DFT results

[r2SCAN+rVV10 on rescaled r2SCAN geometries] C1 Ta2 in P-3m1, no. 164, nitrogen interstitial, N absorbed from N2 gas into its preferred site, coordinated to 6 Ta and 2 C (remark: not checked against measurements): solution energy (without zero-point energy) = -1.33 eV, solution energy (with zero-point energy from r2SCAN) = -1.30 eV
[r2SCAN on HSE06 geometries] corundum (Al2O3), gallium-on-aluminum substitution paired with a carbon-on-aluminum substitution, charge 0, spin 1/2, about C1 symmetry, nucleus: Ga with 6 O at 1.79 to 2.23 Å, part of the defect, 3.18 Å from the atom with the most spin (remark: this charge is never the stable one; the sign means little, as η is near 1): quadrupole coupling eQVzz/h of ⁶⁹Ga = -28.6 MHz
[r2SCAN+rVV10] 7-cation-layer free-standing (100) slab of NaCl-type MgO (Fm-3m), 3×3, bare, 1 Zn for Mg per cell (79 Å²), dopants in the cation layer just beneath the outermost one (remark: not checked against measurements): mean change on doping in the bond vectors of cation layer 7 (counted from the face near the dopants) = 0.00 Å
[HSE06] V_O near the a-ZrO2/a-Al2O3 interface, d_int = 5.2 Å (in a-Al2O3, from interface #1) (remark: one site in one model; a nearby site is lower; a lower state of another sort isn't counted; a lower structure may be missing; this method missed its lab check): transition level above valence band of amorphous ZrO2 (+2/0) = 2.58 eV